[vdW-DF-C09] intermetallic HfTi₂Pt₉ (P3̄m1, #164) (remark: doubtful: it includes the strain energy of another functional's geometry): energy of mixing from TiPt3 and HfPt3 in the Pm-3m structure = 5.576 meV/atom